We ran r²SCAN on the (1-21) surface of Na7Sr8CaMn8H48 (F222) and found that its specific surface energy is 0.48 J/m2.